La2RhZn3Ga4 (P-4m2) by r²SCAN -> resistivity–mean free path product along the worst axis 19.2 ×10⁻¹⁶ Ω m²
Ga2RuLu (P2_1/m) by r²SCAN -> resistivity–mean free path product along the worst axis 23.9 ×10⁻¹⁶ Ω m²
orthorhombic nickel monogermanide (Pnma) by r²SCAN -> resistivity–mean free path product along the worst axis 16.5 ×10⁻¹⁶ Ω m²
Hf6RuBi2 (P-62m) by r²SCAN -> resistivity–mean free path product along the worst axis 57.8 ×10⁻¹⁶ Ω m²